V (Im-3m, No. 229) (tensile axis ∥ [111], all other σij = 0) was studied in DFT-PBEsol (remark: not checked against measurements; in r2SCAN an instability sets in before the peak), where its engineering tensile strain at the peak stress equals 35 %.
Within DFT-PBEsol, intermetallic NbAl3 (I4/mmm, No. 139) (D0₂₂, ideal tension in [101], relaxed transverse and shear stresses) (remark: not checked against measurements) is found to have an engineering tensile strain at the peak stress of 16.5 %.
Within RPBE, the strontium fluoride SrF2 (Fm-3m, No. 225) (fluorite lattice, pulled along [100], free to deform laterally and in shear) (remark: not checked against measurements; in r2SCAN an instability sets in before the peak) is found to have an engineering tensile strain at the peak stress of 47.5 %.
CrSi2 (P6222) (C40 structure, in tension along [2-1-10], other stresses relaxed) was studied in DFT-PBEsol (remark: not checked against measurements), where its engineering tensile strain at the peak stress equals 17.5 %.
Within DFT (r2SCAN), the molybdenum silicide Mo3Si (Pm-3n, No. 223) (Cr3Si-type crystal, [110] tensile test, cell otherwise free to relax) (remark: not checked against measurements; in r2SCAN an instability sets in before the peak) is found to have an engineering tensile strain at the peak stress of 25 %.
Within DFT-PBEsol, the palladium silicide Pd2Si (P-62m, No. 189) (Fe2P-type crystal, [2-1-10] tensile test, cell otherwise free to relax) (remark: not checked against measurements) is found to have an engineering tensile strain at the peak stress of 12.5 %.
Within RPBE, Rh2Si (Pnma) (Co2Si-type structure, axes b < a < c, in tension along [010], other stresses relaxed) (remark: not checked against measurements; in r2SCAN an instability sets in before the peak) is found to have an engineering tensile strain at the peak stress of 17.5 %.
Within DFT (r2SCAN), the magnesium fluoride MgF2 (P4_2/mnm, No. 136) (rutile-type, [001] uniaxial tension, all other stress components relaxed) (remark: not checked against measurements; in r2SCAN an instability sets in before the peak) is found to have an engineering tensile strain at the peak stress of 32.5 %.
Within DFT-PBEsol, intermetallic Ni2Al3 (P-3m1, No. 164) (Ni2Al3-type (D5₁₃), [10-10] uniaxial-stress tension) (remark: not checked against measurements) is found to have an engineering tensile strain at the peak stress of 17.5 %.
Ge (P6_3/mmc, No. 194) (hexagonal-diamond structure, in tension along [10-10], other stresses relaxed) was studied in DFT (r2SCAN) (remark: not checked against measurements), where its engineering tensile strain at the peak stress equals 22.5 %.
Within RPBE, Co (P6_3/mmc, No. 194) (tensile axis ∥ [2-1-13], all other σij = 0) (remark: not checked against measurements; in PBEsol an instability sets in before the peak) is found to have an engineering tensile strain at the peak stress of 10 %.
the niobium silicide NbSi2 (P6_222, No. 180) (C40, tension ∥ [0001], all other σij = 0) was studied in DFT-PBEsol (remark: not checked against measurements; in r2SCAN an instability sets in before the peak), where its engineering tensile strain at the peak stress equals 20 %.